Calculated properties

* α-cristobalite SiO2(101) surface with 4.9 single silanols/nm², etch step (*NH)(*O)2SiF + HF(g) + HF(g) → (*NH)(*O)SiF2 + *OH + HF(g) (HF breaking the Si-O back bond, with a second HF as the proton's relay; NH in place of one of the site's O neighbours), periodic slab with a lateral area of 1.63 nm²: r2SCAN+rVV10 (remark: charges from the smooth valence density) net atomic charge of the reacting O in the TS from Bader analysis -1.60 e, net atomic charge of the reacting Si in the TS from Bader analysis 3.23 e